First-principles data

Within r²SCAN+rVV10, TeSe (001) (space group I4/mmm) (top layer Se, then Te) is found to have a work function of 5.15 eV.
Within DFT (r2SCAN), the (101) surface of Rh2TiAl (space group I4/mmm) (ending in half a plane of Ti over Rh) is found to have an outer atoms move out from slab middle (Ti) of -0.21 Å.
Within r²SCAN with HSE06 band edges, an Al antisite on the Y site in huntite-type YAl$_3$(BO$_3$)$_4$ (in the growth that favours it most) is found to have a formation energy with Fermi level in mid gap of 1.99 eV.
A Cl substitutional on S in BiRhS (space group P2$_1$3) (in the growth that favours it most) was studied in r²SCAN with HSE06 band edges (remark: further charges may be stable), where its formation energy with Fermi level at valence band top (charge +1) equals 0.15 eV and its formation energy with Fermi level at valence band top (charge 0) equals 1.08 eV.
Within r²SCAN with HSE06 band edges, a Cr substitutional on Sc in ordered Sc$_{0.125}$Al$_{0.875}$N (space group Cm) (in the growth that favours it most) is found to have a formation energy with Fermi level in mid gap of -0.07 eV.
A dilute solid solution of manganese in Tb$_4$Sb$_3$ (space group I$\bar{4}$3d) was studied in r²SCAN+rVV10 (remark: it replaces Sb; with a chemical potential of -2.51 eV for the replaced atom), where its heat of solution from its element equals 0.75 eV.
Within DFT (r2SCAN), Sr$_2$CuInO$_3$S (102) (space group P4/nmm) (top layer O, then In, SrO and Cu) is found to have a tensile surface stress averaged over directions of 1.4 N/m.
A Sb vacancy defect in Mg$_2$InSbN$_4$ (space group Pmn2$_1$) was studied in r²SCAN with HSE06 band edges (remark: further charges may be stable), where its unpaired electrons (charge +3) equals 0.00, its unpaired electrons (charge +2) equals 1, its unpaired electrons (charge +1) equals 0.00 and its unpaired electrons (charge 0) equals 1.
Within DFT (r2SCAN), roquesite (CuInS$_2$) is found to have a nearest neighbours (Cu–S) of 2.31 Å and a nearest neighbours (In–S) of 2.49 Å.
The (11$\bar{2}$) surface of CaScO(AsO$_4$) (space group C2/c) (top layer O, then O and O) was studied in DFT (r2SCAN), where its calculated gap at face equals 2.77 eV.
Within DFT (r2SCAN), Pt$_3$AgZn$_2$ (100) (space group P4/mmm) (top layer a half layer of Pt, then AgZn$_2$) is found to have an outer atoms move out from slab middle (Pt) of -0.28 Å.
The (101) surface of Al4CON2 (space group I-42m) (ending in half a plane of O over Al) was studied in DFT (r2SCAN), where its mean surface energy equals 2.70 J/m², its empty surface states below conduction bottom equals 0.81 eV and its mean tensile surface stress averaged over directions equals -2.2 N/m.
The (011) surface of Ca2Pt2ZnAl (space group Ibam) (ending in Pt over Ca) was studied in DFT (r2SCAN), where its tensile surface stress averaged over directions equals 0.6 N/m.
Y$_6$AsO$_{12}$ (21$\bar{3}$1) (space group R$\bar{3}$) (top layer O, then O and 2 O) was studied in DFT (r2SCAN), where its surface energy equals 0.78 J/m2.
Ag$_4$P$_2$S$_7$ (11$\bar{1}$) (space group C2/c) (top layer Ag, then S, from the bulk band edges) was studied in hybrid DFT (HSE06), where its electron affinity equals 3.07 eV.
A Hf substitutional on Ga in zinc-blende GaAs (space group F$\bar{4}$3m) was studied in r²SCAN with HSE06 band edges, where its unpaired electrons (charge +1) equals 0.00 and its unpaired electrons (charge 0) equals 1.